First-principles data

When SrNi2Si2N (space group I4/mmm) is calculated with optB86b-vdW, the near-Fermi-level density of states (DOS, window half-width ≈ 0.4 eV) is 0.354 states/eV per atom.
We ran optPBE-vdW on ZrNiCuAl (space group P-6m2) and found that its near-Fermi-level density of states (DOS, window half-width ≈ 0.2 eV) is 0.649 states/eV per atom.
When the point defect Se_O in Cs2IrOCl5 (space group Cmcm) (1 of 4 replaced) is calculated with GGA-PBEsol, the highest spin moment of any atom is 0.788 μB.
When Ti4NbGe3 (space group I4/mcm) is calculated with r²SCAN, the atomic volume is 16.1 Å³/atom.